Relaxed structures from a DFT study of Au on Ga's site at the Ga core of the 90° Shockley partial in GaAs (F-43m)

They can include metastable forms and reference structures, such as a clean host or a free molecule. Learned potentials proposed many of the starting structures, and made any amorphous part.

The defect in the dipole's cell (As288AuGa287), relaxed in r2SCAN:
576
Lattice="19.6274 -19.6999 0.0151 21.968 19.6999 -0.0305 0 0 16.0337" pbc="T T T"
As 20.419 -16.824 0.011
As 15.68 -13.53 0.015
As 22.616 -13.534 0.006
Ga 18.001 -12.708 0.013
As 10.988 -10.233 0.033
As 17.973 -10.249 0.011
Ga 20.292 -9.432 0.005
As 20.332 -6.974 0.005
As 27.205 -6.996 -0.003
Ga 22.648 -6.151 0
Ga 29.507 -6.207 0.017
Ga 15.718 -6.139 0.003
As 36.223 -3.8 -0.01
As 22.774 -3.691 -0.002
As 29.564 -3.748 0.011
Ga 3.792 -2.855 0.025
Ga 18.206 -2.871 -0.003
Ga 1.091 0.418 0.023
Ga 7.861 0.438 0.016
As 35.44 2.83 0.007
As 21.146 2.874 -0.008
Ga 16.629 3.728 -0.008
Ga 23.477 3.716 -0.008
Ga 37.753 3.713 -0.009
As 30.604 6.118 0.036
As 16.702 6.166 0
As 23.591 6.174 -0.002
Ga 18.997 6.981 -0.004
Ga 25.923 6.998 0.005
Ga 32.94 6.975 0.006
As 12.132 9.394 -0.016
As 19.02 9.429 0.002
As 25.967 9.466 0.004
Ga 14.428 10.192 0.024
Ga 21.317 10.262 -0.004
Ga 28.298 10.312 0.02
As 21.279 12.718 -0.005
As 28.292 12.796 0.011
Ga 16.686 13.457 -0.008
Ga 23.582 13.547 -0.005
As 23.46 16.002 -0.015
Ga 18.842 16.797 -0.016
Ga 8.665 -5.998 0.052
As 8.452 -3.494 0.106
As 3.431 -0.405 0.075
Ga 30.586 3.63 0.088
As 14.403 12.633 0.068
Ga 31.872 -3.019 0.216
Ga 13.883 0.559 0.211
As 32.426 -0.628 0.726
Ga 11.627 0.477 1.247
As 34.719 -0.618 1.745
As 12.272 -3.683 1.888
As 28.792 -0.474 1.948
Ga 24.331 0.429 1.929
As 10.938 2.846 1.872
Ga 8.701 6.998 1.94
As 16.975 -16.816 2.015
Ga 19.279 -15.983 2.018
As 19.167 -13.532 2.014
As 26.038 -13.502 1.984
Ga 14.474 -12.741 2.021
Ga 21.472 -12.712 2.01
As 14.472 -10.261 2.018
As 21.441 -10.258 2.007
As 28.307 -10.268 1.984
Ga 30.616 -9.519 1.997
Ga 9.819 -9.371 2.039
Ga 16.807 -9.433 2.018
Ga 23.742 -9.432 2.004
As 30.607 -7.09 2.005
As 16.852 -6.967 2.022
As 23.774 -6.98 2.003
As 9.85 -6.877 2.042
Ga 19.187 -6.153 2.012
Ga 26.079 -6.178 1.998
Ga 12.23 -6.116 2.011
As 19.32 -3.693 2.013
As 26.172 -3.719 1.995
Ga 35.103 -3.038 2.009
Ga 14.676 -2.863 1.972
Ga 21.653 -2.857 1.999
Ga 28.474 -2.933 2.011
As 15.192 -0.431 2.032
As 21.978 -0.408 1.979
Ga 17.483 0.397 2.016
Ga 39.263 0.431 1.975
As 4.219 2.881 1.998
As 17.712 2.856 1.995
As 24.639 2.877 1.985
Ga 34.152 3.582 2.012
Ga 20.015 3.693 1.997
Ga 27.009 3.678 1.998
Ga 6.472 3.759 1.963
Ga 13.187 3.758 1.954
As 20.127 6.149 1.999
As 27.09 6.148 2.003
As 34.1 6.083 2.001
As 13.253 6.19 1.992
Ga 15.559 6.955 2.004
Ga 22.435 6.988 2.002
Ga 29.437 6.958 2.045
As 15.573 9.397 2.022
As 22.474 9.446 2.002
As 29.467 9.448 2.023
Ga 17.863 10.227 2.007
Ga 24.789 10.279 2.005
As 17.827 12.677 2.008
As 24.764 12.739 2.002
Ga 20.112 13.518 2
Ga 27.082 13.587 2.015
As 19.995 15.973 1.988
Ga 22.273 16.817 1.989
As 21.947 19.274 1.988
Ga 32.891 -6.31 2.114
As 4.976 -3.656 2.057
Ga 7.273 -2.754 2.127
Ga 4.627 0.437 2.064
As 31.706 2.777 2.14
As 32.854 -3.877 2.239
As 7.008 -0.303 2.182
Ga 31.034 0.401 2.454
As 11.76 -0.414 3.605
Ga 11.206 -2.813 3.904
As 38.066 -0.431 3.917
Ga 27.647 0.408 3.902
Ga 35.685 0.417 3.883
As 14.281 2.85 3.947
Ga 9.855 3.777 3.906
As 9.846 6.213 3.931
As 20.429 -16.822 4.02
Ga 22.719 -15.99 4.023
As 15.675 -13.543 4.021
As 22.613 -13.541 4.014
Ga 17.998 -12.718 4.018
Ga 24.904 -12.72 4.005
As 10.984 -10.254 4.037
As 17.976 -10.261 4.016
As 24.866 -10.275 4.004
Ga 27.162 -9.485 3.994
Ga 13.321 -9.416 4.033
Ga 20.293 -9.44 4.011
As 27.163 -7.05 4.001
As 20.336 -6.984 4.01
As 13.358 -6.946 4.037
Ga 29.471 -6.339 4.009
Ga 22.647 -6.153 4.005
Ga 15.701 -6.123 4.033
Ga 8.675 -5.989 4.045
As 29.464 -3.922 3.998
As 36.231 -3.773 4.034
As 15.795 -3.659 4.027
As 22.77 -3.698 3.999
As 8.69 -3.484 4.047
Ga 3.753 -2.87 4.046
Ga 18.172 -2.856 4.014
Ga 25.082 -2.876 3.996
As 3.428 -0.415 4.019
As 25.35 -0.422 3.97
Ga 1.113 0.424 3.998
Ga 14.052 0.377 4.021
Ga 20.87 0.419 4.014
As 28.148 2.833 4.025
As 21.153 2.87 3.998
As 35.409 2.86 4
As 7.563 3.005 3.986
Ga 16.576 3.672 3.992
Ga 23.484 3.704 3.993
Ga 37.748 3.701 3.982
As 16.677 6.127 4.006
As 23.595 6.166 4
Ga 12.135 6.999 3.992
Ga 18.977 6.955 4.002
Ga 25.925 6.994 4.005
Ga 32.939 6.954 4.015
As 12.129 9.428 4.003
As 19.009 9.408 4.006
As 25.97 9.463 4.006
Ga 14.437 10.183 4.034
Ga 21.307 10.248 4.006
Ga 28.301 10.311 4.019
As 21.27 12.704 4.004
As 28.307 12.795 4.012
Ga 16.686 13.475 4.02
Ga 23.571 13.534 4.004
As 23.433 15.987 4.002
Ga 18.844 16.816 3.985
As 18.521 -0.411 4.06
Ga 30.567 3.618 4.135
As 30.595 6.105 4.077
As 14.421 12.614 4.077
Ga 31.671 -3.046 4.243
Ga 8.055 0.615 4.267
As 31.156 -0.64 4.77
Ga 10.303 0.573 5.286
As 28.853 -0.622 5.761
As 34.772 -0.48 5.931
Ga 39.238 0.42 5.931
As 10.938 2.899 5.888
As 16.951 -16.824 6.021
Ga 19.263 -15.996 6.022
As 19.158 -13.542 6.024
As 26.039 -13.502 6.021
Ga 14.512 -12.712 6.033
Ga 21.466 -12.722 6.02
As 14.497 -10.252 6.03
As 21.434 -10.267 6.017
As 28.311 -10.27 5.995
Ga 30.612 -9.494 6.024
Ga 9.82 -9.385 6.042
Ga 16.825 -9.43 6.022
Ga 23.734 -9.443 6.007
As 30.606 -7.062 6.035
As 16.872 -6.973 6.02
As 23.762 -6.994 6.009
As 9.831 -6.895 6.045
Ga 19.201 -6.155 6.015
Ga 26.066 -6.208 6.008
Ga 12.186 -6.062 6.032
As 26.136 -3.76 6.007
As 4.994 -3.694 6.029
As 19.331 -3.7 6.004
As 12.233 -3.578 6.023
Ga 28.431 -3.028 5.983
Ga 21.663 -2.863 6.005
Ga 35.075 -2.946 6.02
Ga 7.306 -2.81 6.032
Ga 14.648 -2.798 6.047
As 21.989 -0.416 6.01
Ga 24.307 0.439 5.994
As 4.226 2.88 6.011
As 17.693 2.858 6.002
As 24.62 2.885 6.006
Ga 13.226 3.699 5.958
Ga 20.01 3.684 5.999
Ga 26.975 3.703 6.002
Ga 34.228 3.696 6.043
Ga 6.489 3.76 6.015
As 13.255 6.15 5.982
As 20.121 6.144 6.006
As 27.077 6.164 6.017
As 34.152 6.158 6.019
Ga 15.552 6.948 6.012
Ga 8.708 6.989 5.954
Ga 22.432 6.976 6.004
As 15.573 9.392 6.035
As 22.468 9.434 6.009
As 29.458 9.458 6.031
Ga 17.867 10.215 6.011
Ga 24.783 10.26 6.01
As 17.837 12.661 6.011
As 24.75 12.719 6.008
Ga 20.114 13.526 6.006
Ga 27.066 13.553 6.01
As 19.994 15.984 5.997
Ga 22.273 16.826 6.003
As 21.96 19.285 5.966
Ga 32.9 -6.297 6.091
As 6.742 -0.399 6.075
Ga 4.461 0.418 6.052
Ga 17.326 0.411 6.057
Ga 29.42 6.981 6.054
As 32.865 -3.862 6.174
As 14.934 -0.345 6.172
As 31.903 2.827 6.155
Ga 32.546 0.444 6.462
As 10.192 -0.398 7.607
Ga 10.821 -2.781 7.924
As 25.512 -0.42 7.934
Ga 27.902 0.421 7.897
Ga 35.922 0.393 7.888
Ga 9.871 3.76 7.907
As 20.422 -16.825 8.027
Ga 22.713 -15.994 8.023
As 15.68 -13.535 8.04
As 22.62 -13.537 8.022
Ga 18.002 -12.712 8.032
Ga 24.901 -12.675 8.01
As 17.977 -10.255 8.029
As 24.879 -10.233 8.012
Ga 13.321 -9.416 8.029
Ga 20.295 -9.435 8.023
Ga 27.187 -9.447 8.001
As 20.338 -6.978 8.022
As 27.207 -6.998 8.014
As 13.365 -6.945 8.013
Ga 22.652 -6.152 8.016
Ga 29.509 -6.207 8.033
Ga 15.715 -6.143 8.021
As 36.221 -3.798 8.008
As 15.846 -3.688 8.002
As 22.781 -3.692 8.009
As 29.564 -3.748 8.028
Ga 3.808 -2.864 8.044
Ga 18.204 -2.871 8.009
Ga 25.096 -2.863 8.005
As 18.538 -0.425 8.006
As 38.215 -0.437 7.969
Ga 1.091 0.417 8.036
Ga 7.903 0.399 8.05
Ga 20.857 0.422 7.994
As 35.437 2.83 8.026
As 7.624 2.88 7.99
As 21.142 2.871 8.008
As 28.185 2.861 7.984
As 14.36 2.993 7.995
Ga 16.642 3.745 8.008
Ga 23.472 3.71 8.008
Ga 37.751 3.709 8.012
As 9.841 6.194 7.952
As 16.711 6.18 8.017
As 23.582 6.165 8.015
Ga 12.139 6.97 7.984
Ga 19.003 6.988 8.012
Ga 25.911 6.981 8.022
Ga 32.939 6.969 8.025
As 12.134 9.402 7.999
As 19.023 9.435 8.019
As 25.948 9.442 8.021
Ga 14.43 10.197 8.039
Ga 21.32 10.264 8.013
Ga 28.274 10.27 8.037
As 21.28 12.719 8.012
As 28.249 12.733 8.024
Ga 16.687 13.459 8.009
Ga 23.582 13.545 8.013
As 23.469 16 8.004
Ga 18.839 16.798 8.003
As 10.983 -10.242 8.052
Ga 8.601 -6.11 8.053
As 8.504 -3.655 8.056
As 3.429 -0.415 8.085
Ga 30.584 3.628 8.105
As 30.601 6.114 8.054
As 14.404 12.637 8.084
Ga 31.871 -3.019 8.234
Ga 13.897 0.608 8.256
As 32.425 -0.627 8.744
Ga 11.65 0.6 9.274
As 34.717 -0.617 9.763
As 12.258 -3.562 9.876
Ga 24.334 0.43 9.944
As 10.969 2.917 9.893
As 16.975 -16.818 10.033
Ga 19.279 -15.984 10.032
As 19.169 -13.534 10.031
As 26.04 -13.501 9.997
Ga 14.472 -12.738 10.043
Ga 21.473 -12.712 10.023
As 14.471 -10.256 10.041
As 21.443 -10.259 10.023
As 28.309 -10.27 10.003
Ga 30.617 -9.518 10.014
Ga 16.809 -9.435 10.033
Ga 23.744 -9.431 10.02
As 30.608 -7.089 10.023
As 16.857 -6.97 10.034
As 23.776 -6.98 10.02
Ga 19.192 -6.153 10.025
Ga 26.081 -6.178 10.015
Ga 12.193 -6.041 9.982
As 19.337 -3.694 10.016
As 26.173 -3.719 10.013
Ga 35.101 -3.037 10.027
Ga 21.664 -2.857 10.007
Ga 28.474 -2.933 10.029
Ga 14.706 -2.812 9.985
As 28.792 -0.473 9.966
As 21.982 -0.408 9.992
Ga 17.506 0.408 10.037
Ga 39.261 0.43 9.991
As 4.226 2.876 10.01
As 17.718 2.866 10.013
As 24.639 2.877 10.002
Ga 34.15 3.584 10.032
Ga 20.02 3.698 10.016
Ga 27.01 3.678 10.015
Ga 6.478 3.761 9.96
Ga 13.21 3.81 9.973
As 27.09 6.147 10.021
As 34.099 6.087 10.023
As 13.27 6.229 10.009
As 20.129 6.153 10.017
Ga 8.704 6.996 9.955
Ga 15.574 6.977 10.021
Ga 22.436 6.989 10.02
As 15.581 9.413 10.04
As 22.474 9.447 10.021
As 29.467 9.446 10.041
Ga 17.87 10.236 10.025
Ga 24.788 10.277 10.024
As 17.831 12.684 10.026
As 24.763 12.737 10.021
Ga 20.116 13.522 10.018
Ga 27.082 13.577 10.033
As 19.998 15.975 10.005
Ga 22.277 16.816 10.003
As 21.944 19.272 10
Ga 9.822 -9.37 10.062
As 9.836 -6.878 10.057
Ga 32.891 -6.309 10.131
As 5.026 -3.663 10.059
Ga 7.355 -2.793 10.11
As 15.216 -0.399 10.056
Ga 4.622 0.427 10.068
Ga 29.438 6.958 10.064
As 6.999 -0.341 10.18
As 31.705 2.779 10.159
As 32.852 -3.877 10.257
Ga 31.034 0.402 10.473
As 11.77 -0.36 11.598
As 38.067 -0.431 11.934
Ga 27.648 0.41 11.921
Ga 35.686 0.417 11.9
Ga 9.849 3.778 11.923
As 20.428 -16.823 12.034
Ga 22.717 -15.989 12.029
As 15.676 -13.542 12.038
As 22.613 -13.54 12.027
Ga 18 -12.717 12.033
Ga 24.904 -12.718 12.016
As 17.977 -10.26 12.032
As 24.866 -10.274 12.021
Ga 27.164 -9.486 12.011
Ga 13.313 -9.366 12.037
Ga 20.295 -9.439 12.027
As 27.163 -7.051 12.02
As 20.337 -6.983 12.026
As 13.34 -6.874 12.024
Ga 29.471 -6.34 12.027
Ga 22.648 -6.152 12.021
Ga 15.704 -6.108 12.033
As 29.463 -3.922 12.018
As 22.77 -3.696 12.015
As 15.843 -3.648 12.009
Ga 3.775 -2.871 12.044
Ga 18.204 -2.851 12.013
Ga 25.082 -2.875 12.013
Ga 11.255 -2.751 11.965
As 3.421 -0.419 12.022
As 25.351 -0.42 11.987
Ga 1.108 0.423 12.008
Ga 14.061 0.399 12.042
Ga 20.884 0.423 12.03
As 28.15 2.836 12.043
As 14.287 2.868 11.961
As 21.159 2.875 12.016
As 35.411 2.861 12.017
As 7.552 3.014 11.991
Ga 16.582 3.681 12.011
Ga 23.489 3.709 12.011
Ga 37.749 3.701 11.999
As 16.682 6.135 12.023
As 9.848 6.214 11.955
As 23.6 6.17 12.018
Ga 12.137 7.003 12.013
Ga 18.981 6.959 12.021
Ga 25.929 6.999 12.022
Ga 32.941 6.968 12.038
As 12.129 9.432 12.023
As 19.012 9.412 12.024
As 25.976 9.469 12.024
Ga 21.31 10.251 12.025
Ga 28.307 10.322 12.037
As 21.274 12.707 12.022
As 28.317 12.806 12.032
Ga 16.686 13.476 12.037
Ga 23.576 13.536 12.022
As 23.448 15.989 12.01
Ga 18.844 16.816 12.001
As 10.986 -10.233 12.063
Ga 8.685 -5.965 12.069
As 36.232 -3.772 12.051
As 8.723 -3.461 12.087
As 18.542 -0.406 12.076
As 30.598 6.114 12.097
Ga 14.438 10.185 12.052
As 14.422 12.615 12.095
Ga 8.006 0.619 12.243
Ga 30.569 3.624 12.154
Ga 31.67 -3.046 12.261
As 31.155 -0.639 12.788
Ga 10.252 0.585 13.213
As 28.853 -0.622 13.779
As 34.773 -0.481 13.948
Ga 39.241 0.419 13.948
As 10.926 2.886 13.918
As 16.953 -16.825 14.036
Ga 19.264 -15.995 14.038
As 19.158 -13.54 14.04
As 26.034 -13.497 14.036
Ga 14.511 -12.697 14.041
Ga 21.465 -12.72 14.034
As 21.433 -10.266 14.034
As 28.31 -10.273 14.015
As 14.492 -10.231 14.03
Ga 30.611 -9.496 14.044
Ga 16.824 -9.421 14.034
Ga 23.734 -9.442 14.024
As 16.867 -6.964 14.028
As 23.76 -6.993 14.027
Ga 19.198 -6.15 14.028
Ga 26.064 -6.207 14.025
As 26.132 -3.759 14.026
As 4.988 -3.681 14.046
As 19.334 -3.696 14.02
As 12.335 -3.478 14.046
Ga 28.429 -3.028 14.002
Ga 21.664 -2.862 14.023
Ga 35.076 -2.946 14.037
Ga 14.712 -2.801 14.02
As 21.994 -0.414 14.03
Ga 24.31 0.443 14.012
As 4.21 2.887 14.024
As 17.7 2.864 14.02
As 24.625 2.89 14.024
Ga 13.222 3.686 13.977
Ga 20.016 3.689 14.017
Ga 26.979 3.711 14.02
Ga 6.472 3.767 14.019
As 13.25 6.141 14.001
As 20.125 6.148 14.024
As 27.085 6.175 14.034
As 34.155 6.162 14.036
Ga 15.549 6.943 14.029
Ga 8.706 6.986 13.974
Ga 22.437 6.981 14.022
As 22.474 9.439 14.027
Ga 17.865 10.212 14.028
Ga 24.789 10.268 14.028
As 17.837 12.66 14.029
As 24.76 12.727 14.027
Ga 20.114 13.526 14.023
Ga 27.077 13.568 14.03
As 19.998 15.985 14.01
Ga 22.278 16.827 14.011
As 21.964 19.286 13.982
Ga 9.831 -9.341 14.069
As 30.605 -7.064 14.055
As 9.861 -6.832 14.073
Ga 32.899 -6.298 14.109
Ga 12.214 -5.967 14.054
Ga 7.293 -2.774 14.055
As 6.707 -0.374 14.07
Ga 4.431 0.428 14.059
Ga 17.343 0.42 14.071
Ga 34.231 3.698 14.059
Ga 29.427 6.998 14.074
As 15.571 9.387 14.053
As 29.471 9.482 14.05
As 32.866 -3.863 14.191
As 14.966 -0.35 14.173
As 31.906 2.829 14.172
Ga 32.548 0.445 14.479
As 10.101 -0.394 15.502
Ga 27.902 0.422 15.914
Ga 35.924 0.393 15.903
Ga 9.862 3.748 15.935
Ga 22.707 -15.988 16.042
Ga 24.899 -12.676 16.03
As 24.878 -10.234 16.03
Ga 13.326 -9.406 16.037
Ga 27.184 -9.445 16.018
As 13.37 -6.938 16.022
As 15.855 -3.685 16.016
Ga 25.091 -2.863 16.025
Au 10.859 -2.733 16.03
As 18.54 -0.425 16.025
As 25.511 -0.419 15.953
As 38.218 -0.438 15.986
Ga 20.858 0.424 16.013
As 7.601 2.907 16.003
As 28.187 2.863 16.001
As 14.347 2.956 16.01
As 9.838 6.186 15.974
Ga 12.136 6.96 16.004
